Q: What does PBEsol give for Sc2GeTe4 (I-4m2, no. 119) (remark: without LO-TO splitting)?
A: The highest zone-center phonon frequency is 218 cm-1.

Q: What does r2SCAN give for a neutral Sb-on-P antisite in In6P2As3Sb (P2/m) (24-atom cell, from the pure elements)?
A: The formation energy is 0.11 eV.

Task: estimate the HSEsol result for the (0001) Mg3V2O8 surface (R-3m, no. 166) (4.6 Å thick film).
Answer: calculated band gap 1.61 eV
In the lab, bulk Mg3V2O8 (Cmce) shows an optical gap of 3.85 eV (fundamental absorption boundary, optical absorption).

Task: estimate the HSE06 result for the (010) LaAs2 surface (P21/c, no. 14) (3.4 Å thick film).
Answer: work function 3.51 eV